Calculated properties

| Crystal | System | Functional | Remark | Result |
|---|---|---|---|---|
| Al(CH$_3$)$_2$(a) → Al(CH$_3$)(a) + CH$_3$(a) at the Al-terminated RuAl(100) surface | - | RPBE//rev-vdW-DF2 | - | forward activation barrier from the adsorbed reactant 0.68 eV |
| surface reaction CH$_2$C_ads → CHC_ads + H_ads on RhAl(110), Al/Rh termination | - | RPBE//rev-vdW-DF2 | - | forward activation barrier from the adsorbed reactant 1.05 eV |
| N-transfer step from adsorbed CH$_3$N to the Ru(0001) surface, CH$_3$N* → CH$_3$* + N* | - | RPBE//rev-vdW-DF2 | - | forward activation barrier from the adsorbed reactant 1.52 eV |
| decomposition of MoO$_2$Cl* into MoO$_2$* and Cl* over the Mo/Si-terminated (110) facet of MoSi$_2$ in its tetragonal phase | - | optB88-vdW//rev-vdW-DF2 | the same calculation in rev-vdW-DF2 missed its lab check; the barrier may be too low, as DFT didn't follow the whole path; the saddle is mainly another motion than the bond's breaking | forward activation barrier from the adsorbed reactant 0.76 eV |
| dissociation step *Mo(C$_6$H$_6$)(CO)$_3$ → *Mo(C$_6$H$_6$)(CO)$_2$ + *CO on the (110) facet of Mo | - | optB88-vdW//rev-vdW-DF2 | the same calculation in rev-vdW-DF2 missed its lab check; it probably has a faster way to split | forward activation barrier from the adsorbed reactant 0.49 eV; transition-state energy relative to the gas-phase reactant -4.57 eV |
| the reaction CH3CHCH2* → CH2CHCH2* + H* on Al/Co-terminated CoAl(110) | - | optB88-vdW//rev-vdW-DF2 | the same calculation in rev-vdW-DF2 missed its lab check | forward activation barrier from the adsorbed reactant 0.57 eV; transition-state energy relative to the gas-phase reactant -0.68 eV |
| reaction Al(CH3CH(CH2)CH3)2(CH2CHCH2)* → Al(CH3CH(CH2)CH3)2* + CH2CHCH2* on Al/Ni-terminated NiAl(110) | - | optB88-vdW//rev-vdW-DF2 | the same calculation in rev-vdW-DF2 missed its lab check | forward activation barrier from the adsorbed reactant 0.10 eV; transition-state energy relative to the gas-phase reactant -1.45 eV |
| the reaction SiCl2OCH(CH2N(CH3)2)(CH3)* → dmap* + SiCl2* on Ni/Si-terminated NiSi(010) (axes b < a < c) | dmap: 1-dimethylamino-2-propoxide | r²SCAN+rVV10//rev-vdW-DF2 | the same calculation in rev-vdW-DF2 missed its lab check; the surface itself rearranges | forward activation barrier from the adsorbed reactant 0.73 eV |